8-formula-unit anatase TiO2 cell containing 1 Mg_Ti and 1 oxygen vacancy (V_O), configuration: lowest energy found, stress: zero, space group: Cm, axes: ideal anatase with a ≤ b | PBEsol on r²SCAN+rVV10 geometries (remark: not checked against measurements; the anatase cell is probably only metastable) | mean Z*aa(Ti): 6.23 e | avg. Ti Born effective charge (BEC, bb component): 5.36 e | mean Ti Born charge Z* parallel to the c axis: 5.50 e | mean Z*aa(Mg): 2.32 e | avg. Mg Born effective charge (BEC, bb component): 1.82 e | mean Mg Born charge Z* parallel to the c axis: 2.55 e
YMgIn (#189), at the r2SCAN equilibrium geometry | DFT (PBEsol) | vF (Fermi-surface average): 4.36 ×10⁵ m/s
aqueous conversion of [Zn(C6H5O)(H2O)5]⁺ (octahedral, singlet, ligand bound by 1 phenolic O) to [Zn(C6H5O)(H2O)4]⁺ (trigonal bipyramidal, singlet, ligand bound by 1 phenolic O), balanced by liquid water; ligand, in any protonation state: phenolate | r²SCAN-D4/SMD//B3LYP-D4 with no outer waters (remark: not checked against measurements) | ΔG° at 25 °C: 5.4 kJ/mol
amorphous MoO3 with 4.1 × 10¹⁴ OH/cm² (model of Mo native oxide), MoO2Cl2 adsorbed on a full inhibitor layer of butanethiol (bound by BuSH + OH* → C4H9S* + H2O; 4.1 per nm²), cell footprint 1.46 nm² | optB88-vdW//r²SCAN+rVV10 (remark: not checked against measurements; one patch of a glass that a learned potential made) | energy change on adsorption of the intact molecule (negative if bound): -0.77 eV
clean Ru(0001) surface, reaction [C5H14NSi]* + HfCl4 → Cl* + [C5H14NSi]HfCl3* at a full inhibitor layer of (dimethylamino)trimethylsilane (bound by SiMe3(NMe2) → SiC5H14N* + ½ H2; 1.9 per nm²), cell footprint 1.57 nm² | optB88-vdW//r²SCAN+rVV10 (remark: not checked against measurements) | apparent barrier (transition state vs. separated reactants): 0.61 eV | ETS − EIS, with the adsorbed state as initial state (IS): 1.12 eV | final-state energy with products adsorbed, relative to reactants at infinite separation: 0.04 eV
dissociation of CoO(acac)* into Co(acac)* and O* on Co(0001), acac: acetylacetonate | RPBE//rev-vdW-DF2 (remark: this method puts whole depositions too far uphill) | ΔE_rxn (species adsorbed separately): 0.94 eV
O-deficient site (V_O) with 2 H added, close to the a-SiO2/a-InGaZnO4 interface, 0.7 Å deep in a-InGaZnO4, measured from interface 2 | DFT (r2SCAN) (remark: one site in one model; a lower structure may be missing; the passivant doesn't stay bonded at the defect; binding against interstitial H probably comes from the glass's unlike sites, not an attraction; includes a wider rearrangement of the stack; an unsure charge correction; its depth differs with its charge; not checked against measurements) | dissociation energy into 2 separate interstitial H atoms 4.1 Å into amorphous SiO2 (positive if bound), Fermi level at midgap in amorphous InGaZnO4: 1.60 eV
beta-Si3N4 (P63/m), Fe on Si's site, charge +1, spin 5/2, about Cs symmetry, nucleus: Fe with 4 N at 1.84 to 2.00 Å, part of the defect and with the most spin | hybrid DFT (HSE06) (remark: transition-metal guests' couplings missed their lab check; a state with opposed spins is lower; not HSE06's ground state; the orbital term is left out, and may be large) | isotropic ⁵⁷Fe hyperfine coupling constant A_iso: -10.9 MHz | anisotropic ⁵⁷Fe hyperfine coupling constant b (A∥ = a + 2b): -1.58 MHz